near-surface diffusion of atomic N into the Ru(10-10) slab, N overlayer of areal density 10.1 nm⁻² (7 atoms per cell), most weakly held atom penetrating from its optimal site on the surface to its optimal site no more than 2.15 Å beneath it, remainder left adsorbed by r2SCAN+rVV10 + harmonic transition-state theory on rescaled rev-vdW-DF2 geometries and vibrations (remark: not checked against measurements; metastable, as a structure with two adatoms bonded lies lower; the saddle leads to a state with another adatom moved) → log₁₀(k/s⁻¹) at 200 °C 3.0, log₁₀(k/s⁻¹) at 300 °C 4.7, log₁₀(k/s⁻¹) at 400 °C 6.0
hydroxylated (101) face of α-cristobalite SiO2 with 4.9 OH nm⁻² present as single silanols, gain peak (mostly the umbrella of CH3 bonded to C; the higher in wavenumber of 2 such) in the infrared difference spectrum (after less before, reacting groups only, field normal to the surface, 20 cm-1 line width) of the step O-HfCl3* + tBuOH → O-HfCl2(OtBu)* + HCl (earlier: HfCl4 binds at O-H and loses Cl as HCl), cell area 1.6 nm² by r2SCAN+rVV10 (remark: not checked against measurements; the product may have lower forms) → IR intensity increase ΔI per cell, as one line of the same peak height 3.8 km/mol
amorphous ternary oxide containing indium and gallium in a mole ratio of 1 to 2, Ga atom (bonded to 4 O at 1.78 to 1.90 Å), defect-free quenched configuration #3 by LAK on r2SCAN geometries (remark: such values missed their lab check; a learned potential made the glass) → nuclear quadrupole coupling constant C_Q of ⁷¹Ga -27.9 MHz
bixbyite indium oxide (Ia-3), Re-for-In substitution, In site, CN = 6 (O), d_avg = 2.18 Å, M = 2 μB (q = +2), 3 μB (q = +1), metastable at q = +2 by DD-r2SCAN → mass-weighted displacement ΔQ between charge states +2 and +1 1.69 amu^½ Å, peak atomic displacement for the +2/+1 charge-state pair 0.13 Å
reaction Co(acac)2* → Co(CH3C(O)CHC(CH2)O)(acac)* + H* on Co/Si-terminated CoSi(100) precovered with 5.1 CH3 per nm², 1.56 nm² cell, acac: acetylacetonate by harmonic transition-state theory on r2SCAN+rVV10//rev-vdW-DF2 (remark: the same calculation in rev-vdW-DF2 missed its lab check on clean surfaces' barriers; the energy of spin polarization is rev-vdW-DF2's; the slab's lower magnetic state isn't used; may be too fast, as any rise to the separated fragments isn't counted; may be off by tenths of an eV, from the treatment of spin; may be bound too weakly, as this method favours another spin) → log10(k_f/s⁻¹) at 200 °C 2.4, log10(k_f/s⁻¹) at 300 °C 3.8, log10(k_f/s⁻¹) at 400 °C 4.7
amorphous In-Ga-Zn-O (In:Ga:Zn = 1:4:1), O atom (bonded to 3 Ga and 1 Zn; to 2 Ga and 1 Zn without the defect; 2.47 Å from the defect) at interstitial H (charge -1; as H on metal; nearest metals Ga at 1.7 Å, Zn at 1.9 Å, Zn at 2.6 Å, Ga at 3.1 Å and Ga at 3.3 Å) by r2SCAN (remark: not checked against measurements; a learned potential made the glass; usually not the lowest form at this charge; without the cell's charged background, about 0.2 eV higher per unit of positive charge; with the core hole its sign may differ) → initial-state O 1s core-level binding energy shift relative to the O average in the defect-free film 0.73 eV, initial-state O 1s core-level binding energy shift relative to the same atom in the defect-free structure 0.28 eV
amorphous In-Ga-Zn oxide (In:Ga:Zn = 4:1:1), In atom (neighbours O at 2.10, 2.12, 2.15 and 2.23 Å; H at 1.84 Å; nearest metal In at 3.17 Å; 1.84 Å from the defect) at an O vacancy holding two H (charge 0; as two H on metals; the missing O was bonded to 3 In and 1 Zn; nearest metals In at 2.2 Å, Zn at 2.2 Å, In at 2.3 Å, In at 2.5 Å and Ga at 3.2 Å) by r2SCAN ΔSCF (remark: not checked against measurements; a learned potential made the glass) → E_B(In 3d) − ⟨E_B(In 3d, defect-free film)⟩ 0.18 eV
Si(110) with a single hydrogen atom chemisorbed on each first-layer silicon atom, etch step H2O2(g) → H2O (near the surface, with no covalent bond to it) + O (on the site's own Si and its neighbour Si), with the surface's Si-Si (the named bond) parted (the first reaction of H2O2 near the Si-Si chain bond of (*Si)(*SiH)Si(OH)2; once the site has reacted with 1 H2O), 1.25 nm² surface cell by HSE06-D3(BJ)//r2SCAN+rVV10 with a ωB97M-V cluster correction (remark: not checked against measurements) → E_ads = E(surface + reactant) − E(surface) − E(reactant) -0.52 eV, ΔE (separated reactants → product) -5.72 eV
V_Ga near the interface of an Al2O3 layer on the As-terminated In0.5Ga0.5As(001) surface, 2.4 Å into the In0.5Ga0.5As from interface 1, the upper As-terminated (001) face of In0.5Ga0.5As against Al2O3, at a site bonded to 4 As, Fermi level at the VBM of In0.5Ga0.5As, against α-Ga by HSE06 (remark: one site in one model; the defect moves or rebonds away from this site; a hybrid's energy for a metal is a doubtful reference; not checked against measurements) → defect formation energy in charge state +1 1.80 eV
Ir(CH2CHCH2)(CO)3 adsorbed on Ir(211) already carrying 2.2 CH2CHCH2 adsorbates per square nanometre, surface cell area 1.82 nm² by RPBE//rev-vdW-DF2 (remark: the same calculation in rev-vdW-DF2 missed its lab check on clean surfaces; it may split as it lands; an adsorbed state may be short-lived) → adsorption energy relative to that on the clean surface (positive = destabilized) 1.00 eV
O vacancy near the interface of amorphous HfO2 on single-layer WS2, 3.0 Å deep in amorphous HfO2 from interface 2, site coordinated to 4 Hf, E_F = 0 measured from the VBM of 1L WS2, molecular O2 reference by HISS (remark: one site in one model; not checked against measurements) → defect formation energy in charge state +1 4.15 eV, defect formation energy in charge state 0 6.71 eV
Al(CH3)3(ads) on (Al,Sc)-terminated Al3Sc(111) with CH3(ads) already present at 8.6 nm⁻², surface cell area 1.16 nm² by optB88-vdW//rev-vdW-DF2 (remark: the same calculation in rev-vdW-DF2 missed its lab check on clean surfaces) → binding energy to the surface (negative if bound) -0.78 eV